Computed values

Crystal  Case  Theory  Remark  Quadrupole coupling C_Q of ¹⁷O [MHz]  Field-gradient asymmetry η
am-InGaZnO4  O atom (bonded to 1 In, 1 Ga and 2 Zn; 3.69 Å from the defect) at an O vacancy (charge +2; the missing O was bonded to 1 Ga and 2 Zn; nearest metals Zn at 2.6 Å, Zn at 2.8 Å, Zn at 2.9 Å, Ga at 2.9 Å and Ga at 3.5 Å)  DFT-r2SCAN  such values missed their lab check; a learned potential made the glass  3.69  0.53